DFT results

At the BLYP level, As2 Cu1 Pt1 Sr2 in P-6m2, #187 shows a density of states within about 0.2 eV of the Fermi level of 0.430 states/eV per atom. According to LDA, Au2 Hf1 Sr1 in P4/mmm, #123 (on the lattice of SrHfPd2) has a lowest optical phonon at the zone centre (negative if imaginary) of 85.55 cm⁻¹. According to PET-OMat-S+D3(BJ) (machine-learned potential), silver tricyanomethanide in Ima2, #46 has a formation energy of 0.4 eV/atom. According to PBEsol, Sc2S2Se in Immm has a transverse speed of sound in a polycrystal of 3.213 km/s and an elastic Debye temperature of 378.9 K. According to HSE06, Cs1 Mg2 Na1 Sb2 in P-3m1, #164 (on the lattice of CsNaCd2Sb2) has a computed band gap of 1.6 eV. At the PBEsol level, Zr2RuIn in P4/mmm shows a volume of 19 Å³/atom. According to PBEsol, Bi2 O8 Sr1 Zr1 in C2/m, #12 (remark: doubtful: it relaxed to a cell whose proportions differ from the given one's by over 8%; without LO-TO splitting) has a highest zone-center phonon of 695 cm-1. According to r2SCAN, A-type yttria (+3.6% shear strain between [0001] and [11-20]) has an energy relative to the unstrained cell of 4.818 meV/atom and a shear stress of 3.164 GPa. At the r2SCAN level, Br2 Cd1 Cl1 Rb1 in P2_1/m, #11 (+1.5% biaxial strain in the (001) plane) shows a longest distance from Br to its first shell of neighbours of 2.958 Å and a strain normal to the (001) plane of -1.336 %. At the r2SCAN+SOC level, Ge1 Sb1 Si1 in P-3m1, #164 shows a volume of 31 Å³/atom. At the HSE06 level, Al2 Ca1 Zn2 in P4/nmm, #129 shows a computed band gap of 0.0 eV. At the PBEsol level, SrLaZn2Ga2 in P-3m1 shows a density of states within about 0.2 eV of the Fermi level of 0.442 states/eV per atom, a shear modulus (Hill average) of 33.51 GPa, a Young's modulus (Hill average) of 82.17 GPa, an elastic constant C11 of 121.4 GPa, an elastic constant C12 of 14.68 GPa and an elastic constant C13 of 33.70 GPa. According to HSE12s, CaLa2SnN in P4/mmm has a density of states within about 0.4 eV of the Fermi level of 0.372 states/eV per atom. At the HSE06 level, K6O2Te in P-31m shows a volume of 35 Å³/atom. According to r2SCAN, As1 Cd1 S1 Sc1 in R3m, #160 has a mean electronic relative permittivity of 6.735 and a long-wavelength refractive index (mean over directions) of 2.595. At the MACE-MPA-0 (machine-learned potential) level, Al2 Rh1 V5 in P-4m2, #115 shows a lowest optical phonon at the zone centre (negative if imaginary) of 106.8 cm⁻¹.